DFT results

Formula  Space group  Case  Method  Remark  Result
ScZr2Au3Al3  Amm2, No. 38  (001)-plane biaxial strain: -1%  DFT-r2SCAN  -  mean atomic volume 18.3 Å^3/atom
2H-tungsten(IV) telluride  P63/mmc, No. 194  +0.75% uniaxial strain parallel to [11-20]  MN12-SX  -  calculated direct band gap 1.312 eV; median optical transition energy 3.981 eV
BaLiPt  P4/nmm, No. 129  -  DFT-PBEsol  -  crystal density 8.008 g/cm3; mean nearest-neighbour distance 2.877 angstrom; unit-cell parameter c 7.478 angstrom; average distance from the Li site to its 4 nearest neighbors 2.728 angstrom
Mn5Fe  Amm2, No. 38  -  MACE-MPA-0 (machine-learned potential)  -  mean atomic volume 10.8 Å^3/atom
CoCuSn3  P63mc, No. 186  -  DFT-r2SCAN  -  formation energy from the elements 0.05 eV/atom
Ti2CoNiSi4  Pm, No. 6  -  SevenNet-l3i5 (machine-learned potential)  doubtful: it relaxed to a cell whose proportions differ from the given one's by over 8%  mean atomic volume 13.4 Å^3/atom
Ga2Al2PSb3  C2, No. 5  -  DFT-r2SCAN  -  average distance from the P site to its 4 nearest neighbors 2.404 angstrom
CrPt2Cu  P4/mmm, No. 123  -  DFT-PBEsol  -  electronic density of states near the Fermi level (within about 0.4 eV) 0.572 states/eV per atom; Voigt–Reuss–Hill shear modulus 118.8 GPa; VRH Young's modulus 304.2 GPa; highest Γ-point phonon frequency of the simulation cell 302.0 1/cm; largest single-site spin moment (m_max) 2.007 μB; Poisson's ratio νH in the Hill approximation 0.280
Ba4Nb2O9  P63/m, No. 176  -  DFT-HSE06  -  calculated direct band gap 5.237 eV
HfTa4C4P  I4/mmm, No. 139  -  DFT-r2SCAN  -  formation energy from the elements -0.59 eV/atom
BaSrTl2I6  R3, No. 146  -  DFT-HSE06  -  calculated bandgap 4.29 eV
Fe3Co3Pt2  Pmm2, No. 25  -  DFT-PBEsol  -  lattice parameter a 4.155 angstrom; lattice parameter b 5.139 angstrom; unit-cell parameter c 4.484 angstrom; crystal density 12.74 g/cm3; mean nearest-neighbour distance 2.518 angstrom
chalcopyrite magnesium germanium diarsenide  -  (100)-plane biaxial strain: +1.2%  DFT-HSE06  -  unit-cell parameter c 11.24 angstrom; crystal density 4.113 g/cm3; mean nearest-neighbour distance 2.488 angstrom; shortest bond length from Mg to its first coordination sphere 2.622 angstrom; maximum first-shell Mg–neighbour separation r_max 2.625 angstrom; εzz (z normal to the (100) plane) -1.207 %
Ba3NiO4  R-3c, No. 167  -  GAM  doubtful: it includes the strain energy of another functional's geometry  formation energy from the elements -1.82 eV/atom
GeTiS2Te2  P-3m1  -  vdW-DF-C09  -  formation energy from the elements -0.62 eV/atom
In3Ga5N7Sb  Pm, No. 6  -  DFT-r2SCAN  -  electronic density of states near the Fermi level (within about 0.4 eV) 0.095 states/eV per atom